Simulation summary

compound; space group; theory; result
BaMgInGa2; I-4m2; r2SCAN meta-GGA; formation energy -0.5 eV per atom
PbCdZnF6; No. 163; r2SCAN meta-GGA; "electrons per atom (filled shells, Pb 6s) 1.9; band centre from the valence band top (filled shells, Pb 6s) -4.53 eV; electrons per atom (filled shells, Pb 6p) 0.6; band centre from the valence band top (filled shells, Pb 6p) -3.44 eV; electrons per atom (filled shells, Cd 4d) 9.9; band centre from the valence band top (filled shells, Cd 4d) -5.90 eV"
Ti2VAuC; No. 123; r2SCAN meta-GGA; "plasma frequency 2.71 eV; rms Fermi velocity 2.89 ×10⁵ m/s; resistivity times mean free path 22.3 ×10⁻¹⁶ Ω m²; lowest plasma frequency 2.64 eV; highest plasma frequency 2.82 eV; resistivity times mean free path along best axis 20.4 ×10⁻¹⁶ Ω m²"
Pt6InGe; P4/mmm; r2SCAN meta-GGA; "states at the Fermi level per eV per atom of its element (Pt 5d) 0.64; states at the Fermi level per eV per atom of its element (In 5s) 0.073; states at the Fermi level per eV per atom of its element (In 5p) 0.012; states at the Fermi level per eV per atom of its element (Ge 4s) 0.001; states at the Fermi level per eV per atom of its element (Ge 4p) 0.021"
Pb2SbBr; No. 166; HSE06 hybrid DFT; "calculated least direct gap 0.09 eV; calculated band gap with spin-orbit coupling 0.00 eV"
spinel ZnGa2O4; No. 227; r2SCAN meta-GGA; "mean Bader charge (Zn) 1.34 e; mean Bader charge (Ga) 1.99 e; mean Bader charge (O) -1.33 e"
Ca3Au9Sb2; No. 71; r2SCAN meta-GGA; formation energy -0.5 eV per atom
Bi3CuO6; No. 10; r2SCAN meta-GGA; "bulk over shear modulus 2.55; longitudinal sound speed 3.99 km/s; transverse sound speed 2.02 km/s; mean sound speed 2.27 km/s; Debye temperature 276 K; minimum lattice thermal conductivity 0.75 W/(m K)"
MgTi2Pt4Zn; R-3m; r2SCAN meta-GGA; "electrons per atom (filled shells, Ti 3d) 2.8; band centre from the Fermi level (filled shells, Ti 3d) -2.92 eV; electrons per atom (filled shells, Pt 5d) 9.1; band centre from the Fermi level (filled shells, Pt 5d) -3.92 eV; electrons per atom (filled shells, Zn 3d) 10; band centre from the Fermi level (filled shells, Zn 3d) -7.62 eV"
natrochalcite-type NaCo2Mo2O10H3; -; r2SCAN+U; "energy above hull 0.0 meV/atom; density 4.07 g/cm³"
CrRh3S4; No. 215; r2SCAN meta-GGA; "field gradient Vzz (Cr) 0.00 ×10²¹ V/m²; field gradient Vzz (Rh) -2.97 ×10²¹ V/m²; field gradient's asymmetry (Rh) 0.00; field gradient Vzz (S) -8.71 ×10²¹ V/m²; field gradient's asymmetry (S) 0.00; quadrupole coupling size (S) 14.6 MHz"
BiAlSe2; No. 15; r2SCAN+rVV10; "interband ε2 (0.5 eV) 0.32; interband ε2 (0.75 eV) 0.18; interband ε2 (1 eV) 0.60; interband ε2 (1.25 eV) 1.4; interband ε2 (1.5 eV) 2.5; interband ε2 (2 eV) 9.1"